Computed values

GGA-PBEsol gives ReSb4 (space group P-1) (+1% biaxial strain in the (100) plane) a longest distance from Re to its first shell of neighbours of 2.738 Å and a strain normal to the (100) plane of -0.609 %. GGA-PBE predicts that Zr4V4W3Re (space group C2/m) (+1% uniaxial strain along [100]) has a longest distance from Re to its first shell of neighbours of 2.635 Å and a mean transverse strain of -0.368 %. GGA-PBEsol predicts that WRe3B8 (space group Imm2) (-1.2% biaxial strain in the (001) plane) has a longest distance from Re to its first shell of neighbours of 2.269 Å and a strain normal to the (001) plane of 0.628 %. GGA-PBEsol gives La3ReO8 (space group Cmcm) (+1% uniaxial strain along [100]) a longest distance from Re to its first shell of neighbours of 1.942 Å and a mean transverse strain of -0.404 %. GGA-PBEsol gives ZnReS4 (space group P2/m) (at 9 GPa) a longest distance from Re to its first shell of neighbours of 2.328 Å and a change in volume of -6.327 %. r2SCAN meta-GGA predicts that Re3B (space group Cmcm) (-1.5% biaxial strain in the (001) plane) has a longest distance from Re to its first shell of neighbours of 2.220 Å and a strain normal to the (001) plane of 1.664 %.